Q: What does r2SCAN give for trigonal TaMo2SiC4 [P3m1]?
A: The resistivity at 300 K is 49 μΩ cm.

Task: estimate the SevenNet-l3i5 (machine-learned potential) result for tetragonal CuHg2GaSe4 [I-4].
Answer: shear modulus (Hill average) 16.63 GPa, Young's modulus (Hill average) 44.92 GPa, elastic constant C11 65.43 GPa, elastic constant C12 43.90 GPa, elastic constant C13 43.02 GPa and elastic constant C33 60.50 GPa

Task: estimate the r2SCAN result for orthorhombic Ga2GeO5 [Cmcm].
Answer: lowest optical phonon at the zone centre (negative if imaginary) 89.58 cm⁻¹

Task: estimate the PBEsol result for SrCaIn4O8 [F-43m] (on the lattice of SrCaSc4O8).
Answer: lowest optical phonon at the zone centre (negative if imaginary) 78.31 cm⁻¹, mean electronic relative permittivity 4.022, long-wavelength refractive index (mean over directions) 2.006 and birefringence (extraordinary less ordinary index) 0.000

Task: estimate the HISS result for rhombohedral BaSrBiI [R3m] (remark: without LO-TO splitting).
Answer: highest zone-center phonon frequency 121 cm⁻¹

Task: estimate the LDA result for monoclinic K2SnPbF6 [Pm].
Answer: formation energy -2.6 eV per atom

Task: estimate the PET-MAD-S 1.6 (machine-learned potential) result for TaV2 Laves phase [Fd-3m] ((111) biaxial strain, ε∥ = +1.6%, ε⊥ = 0).
Answer: lowest optical phonon at the zone centre (negative if imaginary) 136.9 cm⁻¹

Task: estimate the vdW-DF3-opt2 result for TaMn [Pm-3m].
Answer: volume 14 Å³ per atom

Task: estimate the PBEsol result for monoclinic TiNb3Si8 [Cm].
Answer: formation energy -0.5 eV per atom

Q: What does PBEsol give for tetragonal NbW2Ir3 [P4/mmm]?
A: The bulk modulus is 332 GPa.

Q: What does BEEF-vdW give for hexagonal YAuGa [P6_3/mmc]?
A: The volume is 21 Å³ per atom.

Q: What does r²SCAN+D3(BJ) give for TiMoSSe3 [P3m1]?
A: The lattice constant a is 3.351 Å, the lattice constant c is 12.65 Å, the density is 5.573 g/cm³, the mean distance to the nearest neighbour is 2.497 Å, the shortest distance from Se to its first shell of neighbours is 2.534 Å and the longest distance from Se to its first shell of neighbours is 2.561 Å.